Calculated properties

Cs2GeBrCl3 (Aem2) / r²SCAN+rVV10 / largest Brillouin scattering figure of merit n⁷p²/ρv 4227.6 10⁻⁹ m² s/kg / orientation-averaged dn/dp 88.19 10⁻³ per GPa / largest stress-optical coefficient 78.46 per TPa / largest longitudinal-mode acousto-optic figure of merit 328.2 10⁻¹⁵ s³/kg
Na3(SH)(SeH)2 (Cm) / r²SCAN+rVV10 / largest Brillouin scattering figure of merit n⁷p²/ρv 495.3 10⁻⁹ m² s/kg / orientation-averaged dn/dp 22.72 10⁻³ per GPa / largest stress-optical coefficient 100.4 per TPa / largest longitudinal-mode acousto-optic figure of merit 23.59 10⁻¹⁵ s³/kg
NaLiGa2Te4 (C2) / r²SCAN+rVV10 / largest Brillouin scattering figure of merit n⁷p²/ρv 468.2 10⁻⁹ m² s/kg / orientation-averaged dn/dp 12.33 10⁻³ per GPa / largest stress-optical coefficient 125.8 per TPa / largest longitudinal-mode acousto-optic figure of merit 28.69 10⁻¹⁵ s³/kg
Na2Mo2O7 (Cmce) / r²SCAN+rVV10 / largest Brillouin scattering figure of merit n⁷p²/ρv 335.3 10⁻⁹ m² s/kg / orientation-averaged dn/dp 11.86 10⁻³ per GPa / largest stress-optical coefficient 7.7 per TPa / largest longitudinal-mode acousto-optic figure of merit 8.57 10⁻¹⁵ s³/kg
SrPbS2 (P4/mmm) / r²SCAN+rVV10 / largest Brillouin scattering figure of merit n⁷p²/ρv 5064 10⁻⁹ m² s/kg / orientation-averaged dn/dp 26.17 10⁻³ per GPa / largest stress-optical coefficient 45.69 per TPa / largest longitudinal-mode acousto-optic figure of merit 94.15 10⁻¹⁵ s³/kg
Cs2SeBr2Cl4 (I4/mmm) / r²SCAN+rVV10 / largest Brillouin scattering figure of merit n⁷p²/ρv 1247 10⁻⁹ m² s/kg / orientation-averaged dn/dp 71.40 10⁻³ per GPa / largest stress-optical coefficient 30.8 per TPa / largest longitudinal-mode acousto-optic figure of merit 158.32 10⁻¹⁵ s³/kg